Simulation summary

- a-InGaZnO4 (cooling rate 270 K/ps), O atom (neighbours Ga at 1.82 Å (which has 5 O), Ga at 1.85 Å (4 O), In at 2.30 Å (6 O), In at 2.62 Å (6 O)), quenched sample no. 2, free of defects, convolved with a 1 eV broadening function, energies calibrated on the observed peak of ZnO: r2SCAN with half a core hole (remark: such values missed their lab check; a learned potential made the glass) O K-edge absorption onset at a cross section of 0.25 Mb 532.78 eV, centroid energy of the O K-edge absorption spectrum between 528 and 548 eV 539.00 eV, photon energy of the 1st of 3 absorption maxima at the oxygen K edge 534.8 eV, energy of the 2nd of 3 maxima in the oxygen K-edge X-ray absorption spectrum 537.0 eV, energy of the 3rd of 3 absorption maxima at the oxygen K edge 538.9 eV